DFT results

r2SCAN+rVV10 gives Y-substituted polar orthorhombic Hf0.5Zr0.5O2 with Y on 6.25% of cation sites and 1.56% of the O sites vacant to compensate it ((001) epitaxial film, -2% biaxial strain, alloy modeled by one Hf15Zr15Y2O63 SQS, polarization reversal of 32 formula units along the lowest path found without constraints) (remark: not checked against measurements; the path passes a structure below both polar states) a switching barrier of 29.5 meV per formula unit. r2SCAN-D4//ωB97X-D3(BJ) predicts that gaseous BF3(SMe2) (name: (dimethyl sulfide)trifluoroboron) (remark: not checked against measurements) has a vertical ionization energy of 10.13 eV, an adiabatic ionization energy (the cation is in loosely held pieces) of 8.72 eV, an adiabatic electron affinity (the anion is in loosely held pieces) of 0.45 eV and an anion vertical detachment energy (the anion is in loosely held pieces) of 3.78 eV.